formula, symmetry, system, method, remark, computed smallest valence-to-conduction band gap at the same k-point [eV]
BaSr2Ti3O9, #123, (001)-plane biaxial strain: +1.6%, HSE03, -, 3.121
full-Heusler NbFe2Al, -, (001)-plane biaxial strain: -0.75%, GGA-PBEsol, doubtful: the gap is so narrow that the bands may be crossed or inverted, 0.137
ScSbSeTe2, #8, -, rev-vdW-DF2, -, 0.453
Cu2InAlS4, #164, -, GGA-PBE, -, 1.278